- Ir5Al6 in Immm: DFT (PBEsol) lowest optical phonon at the zone centre (negative if imaginary) 102.2 cm⁻¹
- MoRu2Zn in #225: MACE-MPA-0 (machine-learned potential) longitudinal speed of sound in a polycrystal 5.937 km/s, transverse speed of sound in a polycrystal 2.841 km/s, elastic Debye temperature 391.4 K
- Pd2AuCoSn4 in P-3m1: mBEEF density of states within about 0.2 eV of the Fermi level 0.513 states/eV per atom
- VPt4Ni3Si4 in #6: DFT (PBEsol) density of states within about 0.4 eV of the Fermi level 0.595 states/eV per atom
- LiGa3 in #221: HISS calculated band gap 0.00 eV
- GeO2 in C2/m: HSE06 hybrid DFT formation energy -1.65 eV/atom [lab value: GeO2 (phase not stated): formation enthalpy = -580 kJ/mol, or -2.004 eV/atom (298 K)]
- Rh5Co in #123: DFT (PBEsol) lattice constant a 2.660 Å, lattice constant c 11.06 Å, density 12.17 g/cm³, mean distance to the nearest neighbour 2.608 Å
- MgGeSe2 in #123: r2SCAN meta-GGA elastic constant C44 34.71 GPa, Poisson's ratio (Hill average) 0.217, longitudinal speed of sound in a polycrystal 5.018 km/s, transverse speed of sound in a polycrystal 3.017 km/s, elastic Debye temperature 358.2 K
- Co2NiAl in #123: rev-vdW-DF2 magnetic moment 0.68 μB/atom
- RuPb2 in #123: MACE-MPA-0 (machine-learned potential) elastic constant C44 4.47 GPa, Poisson's ratio (Hill average) 0.362
- W3VSe8 in P-6m2: rev-vdW-DF2 density of states within about 0.4 eV of the Fermi level 0.205 states/eV per atom, spin polarisation near the Fermi level -11.48 %, largest spin moment on one atom 0.828 μB
- TlHF2 in #166: r2SCAN meta-GGA electron effective mass 0.58 m_e
- ordered In2.5Al0.5N2Sb in #156: DFT-LDA density of states within about 0.4 eV of the Fermi level 0.240 states/eV per atom
- SrCuMnGe2 in #119, ε = +3% along [001], all other strain components zero: r2SCAN meta-GGA density of states within about 0.2 eV of the Fermi level 0.256 states/eV per atom, spin polarisation near the Fermi level 36.99 %, largest spin moment on one atom 3.961 μB, orbital moment of the most magnetic element 0.012 μB, energy relative to the unstrained cell 6.448 meV/atom, uniaxial stress, positive in tension 3.413 GPa
- Mo2NbVSe8 in Pmm2: rVV10 formation energy -0.64 eV/atom
- Rb3NaAu2Sb2 in Pm: DFT (PBEsol) (remark: doubtful) mean electronic relative permittivity 8.571, long-wavelength refractive index (mean over directions) 2.928